When CsCl-type RuSi (space group Pm-3m) is calculated with LDA (remark: doubtful), the density of states within about 0.2 eV of the Fermi level is 0.128 states/eV per atom.
When SiC (carborundum) (space group P3m1, no. 156) is calculated with vdW-DF-cx (remark: doubtful: it includes the strain energy of another functional's geometry), the energy of formation is 0.48 eV per atom. As measured, SiC (phase not stated) has a formation enthalpy of -65.3 kJ/mol (298 K).